Simulation summary

Task: estimate the r2SCAN+rVV10 result for the reaction N-AlCl2* + NH2 → N-AlCl(NH2)* + Cl (ligand's substitution by a radical; following N-H* + AlCl3 → N-AlCl2* + HCl; the grafted Al is bonded to one N and two NH2 of the surface) on AlN(101̄0) terminated by Al–NH₂ and N–H groups (one per surface Al and N, respectively) (cell area 0.93 nm²) (remark: not checked against measurements).
Answer: reactant Ead (negative for exothermic adsorption) -0.26 eV, energy of the separated products relative to the separated reactants 0.83 eV, energy of the adsorbed products relative to the separated reactants, prior to desorption -0.63 eV and gaseous product desorption energy 1.46 eV

Task: estimate the HSE06-D3(BJ)//r2SCAN+rVV10 result for the reaction Si2H6(g) → SiH3* + SiH3* (dissociative adsorption; SiH3 goes to the Sb atom and SiH3 to the Ga atom) at two bonded surface atoms (bare Ga and bare Sb) on clean (110) surface of GaSb (1.58 nm² supercell) (remark: not checked against measurements).
Answer: pre-reaction adsorption energy, negative when bound -0.80 eV and energy of reaction, from isolated reactants to product -1.17 eV

Task: estimate the rev-vdW-DF2//r2SCAN+rVV10 result for the etch step Br2(g) → Br (on a further Ge) + Br (on the site's own Ge), with the surface's Ge-Ge and Ge-Ge (the named bond) parted (the first reaction of Br2 near the Ge-Ge back bond of (*Ge)2GeBr2; once the site has reacted with 1 HBr) on Ge(111), with one H on each top Ge atom (1.25 nm² cell) (remark: not checked against measurements).
Answer: binding energy of the reactant on the surface before reaction (negative if bound) -0.48 eV and reaction energy referenced to the separated reactants -0.36 eV

Task: estimate the ωB97M-V//r2SCAN+rVV10 result for the reaction O-H* + SbCl3 → O-SbCl2* + HCl (first ligand exchange) on α-cristobalite SiO₂(101) with 4.9 single Si-OH groups per nm² (1.63 nm² supercell) (remark: not checked against measurements).
Answer: pre-reaction adsorption energy, negative when bound -0.68 eV, overall reaction energy, from separated reactants to separated products 0.13 eV, reaction energy at the most stable site found, from separated reactants to separated products -0.12 eV, ΔE_rxn from the separated reactants to the adsorbed products, prior to desorption -0.20 eV and product desorption energy 0.33 eV